Simulation summary

* an extra Co atom in amorphous GeSe, charge +1, mean over cells: r2SCAN (remark: a learned potential made the glass) Bader charge of Co (at the transition state of migration) 0.39 e, net spin moment (at the transition state of migration) 1 μB, distance from Co to its nearest atom (at the transition state of migration) 2.36 Å, strain energy of the glass (at the transition state of migration) 1.41 eV